First-principles data

tetragonal Zn2SnSiSb4 (I-4) was studied in DFT (r2SCAN), where its lattice thermal conductivity along the most conductive direction at room temperature (BTE, r2SCAN) equals 12.90 W m⁻¹ K⁻¹.